In₂Ga₂B₄AsP₇ in P1, P1-type order, 17% pairs of dissimilar atoms
functional: PBEsol0
remark: doubtful: it includes the strain energy of another functional's geometry
E − E(P1 order, 32% unlike pairs): 5.115 meV/atom